PBE run on Pt2Mn9Y2Dy [C2/m, #12] finished: energy of formation = -0.12 eV per atom
rSCAN run on ordered CdSe0.5Te0.5 [P3m1, #156] (remark: doubtful: it includes the strain energy of another functional's geometry) finished: energy of formation = -0.63 eV per atom
SevenNet-l3i5 (machine-learned potential) run on GaIn2P2Sb [P3m1, #156] finished: energy of formation = -0.16 eV per atom
r2SCAN run on purple plague (AuAl2) [Fm-3m] finished: energy of formation = -0.49 eV per atom [measured: formation enthalpy = -30.2 kcal/mol (298 K)]